DFT results

We ran DFT (r2SCAN) on the 180° DW on (110) in o-ZrO2 (Pca21) (with the tetragonal pattern reversed and the polar layers shifted by half a cell) (remark: not checked against measurements) and found that its domain wall energy density is 535.8 mJ/m², its wall-migration barrier for the entire wall advancing one step, each O staying in its own cation tetrahedron is 232.7 mJ/m² and its change in polarization across the wall, with oxygen staying in its cation tetrahedron is 103.1 μC/cm2. We ran LDA on r2SCAN+rVV10 geometries on the 180° domain wall on (21-30) in wurtzite LiI (an IDB* with a kink every 2½ cells, whose step moves those kinks, at +3% biaxial strain across the polar axis) (remark: not checked against measurements) and found that its domain wall energy density is 22.9 mJ/m² and its domain-wall sideways-motion barrier per unit area (entire wall advancing one step) is 15.0 mJ/m². When the 180° domain wall on (31-40) in wurtzite ZnSe (an IDB* with a kink every 3½ cells, whose step moves those kinks) is calculated with LDA on r2SCAN+rVV10 geometries (remark: not checked against measurements), the domain wall energy density is 173.1 mJ/m² and the domain-wall sideways-motion barrier per unit area (entire wall advancing one step) is 66.4 mJ/m². When w-AlN with a 180° domain wall on (11-20) (the armchair inversion boundary, at -3% biaxial strain across the polar axis) is calculated with LDA on r2SCAN+rVV10 geometries (remark: not checked against measurements), the domain wall energy density is 360.9 mJ/m² and the domain-wall sideways-motion barrier per unit area (entire wall advancing one step) is 407.1 mJ/m². When the 180° DW on (110) in o-Hf0.5Zr0.5O2 (Pca21) (with the tetragonal pattern kept and the polar layers in register, cations ordered in planes that alternate along a) is calculated with HSE06 on r2SCAN+rVV10 geometries (remark: not checked against measurements), the domain wall energy density is 302.8 mJ/m² and the wall-migration barrier for the entire wall advancing one step, each O staying in its own cation tetrahedron is 52.4 mJ/m². We ran LDA on r2SCAN+rVV10 geometries on the 180° DW on (010) in o-HfO2 (Pca21) (with the tetragonal pattern reversed and the polar layers in register, which is locally Pbca, strained across the polar axis by 0% along a and +3% along b) (remark: not checked against measurements) and found that its domain wall energy density is -14 mJ/m² and its activation energy for concerted one-step motion of the full wall with oxygen crossing the cation plane is 266.3 mJ/m². We ran DFT (r2SCAN) on w-BN with a 180° domain wall on (21-30) (an IDB* with a kink every 2½ cells, whose step moves those kinks, at -4% biaxial strain across the polar axis) (remark: not checked against measurements) and found that its domain wall energy density is 1077.6 mJ/m², its domain-wall sideways-motion barrier per unit area (entire wall advancing one step) is 689.4 mJ/m² and its polarisation change across the domain wall is 455.0 μC/cm2. When the 180° ferroelectric domain wall on (100) in tetragonal Pb0.667Sr0.333TiO3 (one random arrangement of 180 sites) is calculated with r2SCAN on r2SCAN+rVV10 geometries (remark: not checked against measurements), the domain wall energy density is 67 mJ/m². When w-Zn0.833Cd0.167O with a 180° domain wall on (11-20) (the armchair inversion boundary, one random arrangement of 240 sites) is calculated with r2SCAN+rVV10 (remark: not checked against measurements), the domain wall energy density is 195 mJ/m² and the mean DW migration barrier, planar wall, per step is 133 mJ/m². When w-Al0.750In0.250N with a 180° domain wall on (10-10) (the zigzag inversion boundary IDB*, one random arrangement of 216 sites) is calculated with LDA on r2SCAN+rVV10 geometries (remark: not checked against measurements), the domain wall energy density is 248 mJ/m² and the mean DW migration barrier, planar wall, per step is 540 mJ/m². When the 180° domain wall on (11-20) in wurtzite InN (the armchair inversion boundary) is calculated with DFT (PBEsol) (remark: not checked against measurements; one structure has almost no gap), the domain wall energy density is 239 mJ/m² and the domain-wall sideways-motion barrier per unit area (entire wall advancing one step) is 201.7 mJ/m². When w-GaN with a 180° domain wall on (31-40) (an IDB* with a kink every 3½ cells, whose step moves those kinks, at -2% biaxial strain across the polar axis) is calculated with DFT (r2SCAN) (remark: not checked against measurements), the domain wall energy density is 402.3 mJ/m², the domain-wall sideways-motion barrier per unit area (entire wall advancing one step) is 179.6 mJ/m² and the polarisation change across the domain wall is 283.6 μC/cm2. When the 180° domain wall on (11-20) in R3c LiNb0.250Ta0.750O3 (the Y wall, one random arrangement of 220 sites) is calculated with r2SCAN+rVV10 (remark: not checked against measurements), the domain wall energy density is 105 mJ/m² and the mean DW migration barrier, planar wall, per step is 29 mJ/m². When the 180° DW on (010) in o-Hf0.125Zr0.875O2 (Pca21) (with the tetragonal pattern reversed and the polar layers in register, which is locally Pbca, one random arrangement of 168 sites) is calculated with HSE06 on r2SCAN+rVV10 geometries (remark: not checked against measurements), the domain wall energy density is 8 mJ/m² and the mean barrier for the wall to move one step, held flat (with oxygen crossing the cation plane) is 247 mJ/m². When w-Al0.833Gd0.167N with a 180° domain wall on (11-20) (the armchair inversion boundary, one random arrangement of 240 sites) is calculated with PBEsol on r2SCAN+rVV10 geometries (remark: not checked against measurements), the domain wall energy density is 238 mJ/m². When w-Al0.667Mg0.167Zr0.167N with a 180° domain wall on (10-10) (the zigzag inversion boundary IDB*, one random arrangement of 216 sites) is calculated with PBEsol on r2SCAN+rVV10 geometries (remark: not checked against measurements), the domain wall energy density is 161 mJ/m² and the mean DW migration barrier, planar wall, per step is 278 mJ/m². When w-CdSe with a 180° domain wall on (21-30) (an IDB* with a kink every 2½ cells, whose step moves those kinks) is calculated with DFT (PBEsol) (remark: not checked against measurements), the domain wall energy density is 106 mJ/m², the domain-wall sideways-motion barrier per unit area (entire wall advancing one step) is 64.8 mJ/m² and the polarisation change across the domain wall is 98.5 μC/cm2. We ran HSE06 on r2SCAN+rVV10 geometries on w-Al0.833Ga0.167N with a 180° domain wall on (10-10) (the zigzag inversion boundary IDB*, one random arrangement of 216 sites) (remark: not checked against measurements) and found that its domain wall energy density is 262 mJ/m² and its mean DW migration barrier, planar wall, per step is 558 mJ/m². We ran HSE06 on r2SCAN+rVV10 geometries on the 180° domain wall on (10-10) in wurtzite Al0.750Mg0.167Ta0.083N (the zigzag inversion boundary IDB*, one random arrangement of 216 sites) (remark: not checked against measurements) and found that its domain wall energy density is 178 mJ/m² and its mean DW migration barrier, planar wall, per step is 323 mJ/m². When the 180° domain wall on (100) in tetragonal PbTiO3 is calculated with LDA on r2SCAN+rVV10 geometries (remark: not checked against measurements), the domain wall energy density is 230.1 mJ/m². When the 180° domain wall on (010) in polar orthorhombic (Pca21) Hf0.911Si0.089O2 (with the tetragonal pattern reversed and the polar layers in register, which is locally Pbca, one random arrangement of 168 sites) is calculated with LDA on r2SCAN+rVV10 geometries (remark: not checked against measurements), the domain wall energy density is 0.0 mJ/m². When w-Al0.833Gd0.167N with a 180° domain wall on (10-10) (the zigzag inversion boundary IDB*, one random arrangement of 216 sites) is calculated with r2SCAN+rVV10 (remark: not checked against measurements), the domain wall energy density is 194 mJ/m² and the mean DW migration barrier, planar wall, per step is 508 mJ/m². When w-Al0.875B0.125N with a 180° domain wall on (11-20) (the armchair inversion boundary, one random arrangement of 240 sites) is calculated with r2SCAN on r2SCAN+rVV10 geometries (remark: not checked against measurements), the domain wall energy density is 302 mJ/m² and the mean DW migration barrier, planar wall, per step is 274 mJ/m². When w-CuBr with a 180° domain wall on (10-10) (the zigzag inversion boundary IDB*, at -3% biaxial strain across the polar axis) is calculated with DFT (PBEsol) (remark: not checked against measurements; sensitive to the k-mesh; a lower form on the path isn't counted), the domain wall energy density is -106.4 mJ/m².